Formula; Symmetry; System; Method; Remark; Result
In2ScN3; P3m1; -; HSE06; -; calculated band gap 1.66 eV
Zr3Hf2C5(100) surface; C2/m; 9.5 Å film; HSE06; doubtful: it includes the strain energy of another functional's geometry; surface energy 4.09 J/m²
IrLi5O4; C2/m; neutral H in an interstitial position, 30-atom cell, from the pure elements; GGA-PBEsol; -; formation energy 0.05 eV
Pb2RuKO6(010) surface; P21/c; 12.5 Å film; r²SCAN; doubtful; surface energy 0.27 J/m²